First-principles data

Calculations on orthorhombic BeSiN2 in Pna21 with hybrid DFT (HSE06) yield a calculated band gap of 6.50 eV.
With r²SCAN+rVV10, we obtain for NiSe in R-3m a shear modulus of 21.8 GPa, a Young's modulus of 56.6 GPa, a Poisson's coefficient ν of 0.30, a crystal density of 6.45 g/cc, a bulk modulus B of 44.6 GPa and an A_U of 0.78. As measured, NiSe (phase not stated) has a density of 7.2 g/cm³ (300 K).
With DFT (r2SCAN), we obtain for Ti4CSb in C2/c a DOS at E_F with SOC of 0.68 per eV per atom.
With r²SCAN shifted to the HSE06 gap + SOC, we obtain for BiBr2F in Immm a calculated absorption onset relative to the band gap of 0.09 eV, a direct-transition absorption onset at α = 10 × 10⁴ cm⁻¹ of 2.91 eV, an absorption coefficient at 589 nm from direct transitions of 0.00 per μm and an ideal solar cell efficiency for a 0.5 μm thick absorber with direct absorption only of 8.3 %.